DFT-r2SCAN run on LaYH4 (P4/mmm, no. 123) finished: theoretical density = 4.80 g cm⁻³, energy relative to competing phases = 12 meV/atom, E_coh = 3.65 eV per atom, electronic DOS g(E_F) = 0.26 per eV per atom
DFT-r2SCAN run on NbC8 (P6/mmm) finished: theoretical density = 3.72 g cm⁻³, energy relative to competing phases = 471 meV/atom, E_coh = 7.15 eV per atom, electronic DOS g(E_F) = 0.19 per eV per atom
r2SCAN+rVV10 run on Tl3GaSb4 (P-43m, no. 215) finished: theoretical density = 7.04 g cm⁻³, energy relative to competing phases = 130 meV/atom, E_coh = 2.60 eV per atom
DFT-r2SCAN run on Mg2TiO4 (P4122, no. 91), spin-unpolarized finished: theoretical density = 3.55 g cm⁻³, E_coh = 5.94 eV per atom; vs measured: Mg2TiO4 (tetragonal, P4122): density = 3.52 g/cm³
r2SCAN+rVV10 run on Ba3IrO5 (Pnnm, no. 58) finished: theoretical density = 7.68 g cm⁻³, energy relative to competing phases = -4 meV/atom, E_coh = 5.53 eV per atom, electronic DOS g(E_F) = 0.21 per eV per atom
r2SCAN+rVV10 run on HfSiF8 (P21, no. 4) finished: theoretical density = 4.44 g cm⁻³, energy relative to competing phases = 29 meV/atom, E_coh = 5.59 eV per atom
DFT-r2SCAN run on Al4GeC2 (P-3m1, no. 164) finished: theoretical density = 3.54 g cm⁻³, energy relative to competing phases = 94 meV/atom, E_coh = 4.83 eV per atom, electronic DOS g(E_F) = 0.14 per eV per atom
DFT-PBEsol run on TiTa2W2B4C3 (P-6m2, no. 187) finished: theoretical density = 12.29 g cm⁻³, energy relative to competing phases = 34 meV/atom, electronic DOS g(E_F) = 0.10 per eV per atom
DFT-r2SCAN run on WSiB (P63mc) finished: theoretical density = 10.23 g cm⁻³, energy relative to competing phases = 263 meV/atom, E_coh = 6.35 eV per atom, electronic DOS g(E_F) = 0.27 per eV per atom
r2SCAN+rVV10 run on Zn2OSe (P4/nmm, no. 129) finished: theoretical density = 5.16 g cm⁻³, energy relative to competing phases = 312 meV/atom, E_coh = 3.16 eV per atom
r2SCAN+rVV10 run on Pb9TiO11 (P4, no. 75) finished: theoretical density = 9.11 g cm⁻³, energy relative to competing phases = 64 meV/atom, E_coh = 4.58 eV per atom
DFT-r2SCAN run on WMnB (Pnma, no. 62) finished: theoretical density = 12.99 g cm⁻³, energy relative to competing phases = 4 meV/atom, E_coh = 6.15 eV per atom, electronic DOS g(E_F) = 0.30 per eV per atom
DFT-r2SCAN run on MgCu2Ag (R-3, no. 148) finished: theoretical density = 7.19 g cm⁻³, energy relative to competing phases = 23 meV/atom, E_coh = 3.18 eV per atom, electronic DOS g(E_F) = 0.30 per eV per atom
r2SCAN+rVV10 run on AgGaNb2S5 (Pmmm, no. 47) finished: theoretical density = 5.20 g cm⁻³, energy relative to competing phases = 313 meV/atom, E_coh = 4.62 eV per atom, electronic DOS g(E_F) = 0.38 per eV per atom
r2SCAN+rVV10 run on ordered Bi2Te0.5S2.5 (P21/m, no. 11) finished: theoretical density = 6.71 g cm⁻³, energy relative to competing phases = 29 meV/atom, E_coh = 3.20 eV per atom
r2SCAN+U+rVV10 run on LaFeSnO5 (Pbam, no. 55) finished: theoretical density = 6.24 g cm⁻³, energy relative to competing phases = 55 meV/atom
r2SCAN+rVV10 run on Zr2S5 (R-3m, no. 166) finished: theoretical density = 3.43 g cm⁻³, energy relative to competing phases = 110 meV/atom, E_coh = 5.39 eV per atom, electronic DOS g(E_F) = 0.11 per eV per atom; vs measured: Zr2S5 (phase not stated): density = 4.1 g/cm³
r2SCAN+rVV10 run on InZrSbO6 (P21, no. 4) finished: theoretical density = 6.40 g cm⁻³, energy relative to competing phases = 27 meV/atom, E_coh = 5.60 eV per atom
DFT-r2SCAN run on Zr5N6 (Cmcm, no. 63) finished: theoretical density = 6.65 g cm⁻³, energy relative to competing phases = 18 meV/atom, E_coh = 7.04 eV per atom, electronic DOS g(E_F) = 0.24 per eV per atom
DFT-r2SCAN run on Ba2Ag5O6 (P4/mmm, no. 123) finished: theoretical density = 7.21 g cm⁻³, E_coh = 3.79 eV per atom, electronic DOS g(E_F) = 0.224 per eV per atom
DFT-r2SCAN run on Ir2O2F3 (Imm2, no. 44) finished: theoretical density = 9.61 g cm⁻³, E_coh = 4.45 eV per atom, electronic DOS g(E_F) = 0.284 per eV per atom
DFT-r2SCAN run on IrZnGa2 (P42/mnm, no. 136) finished: theoretical density = 9.39 g cm⁻³, energy relative to competing phases = -40 meV/atom, E_coh = 3.99 eV per atom, electronic DOS g(E_F) = 0.06 per eV per atom
DFT-r2SCAN run on Ni2Pd2Pt (R-3m, no. 166) finished: theoretical density = 12.78 g cm⁻³, energy relative to competing phases = 14 meV/atom, E_coh = 4.69 eV per atom, electronic DOS g(E_F) = 0.48 per eV per atom
DFT-r2SCAN run on LiGa2AsSe2 (I-4m2, no. 119) finished: theoretical density = 4.55 g cm⁻³, energy relative to competing phases = 18 meV/atom, E_coh = 3.37 eV per atom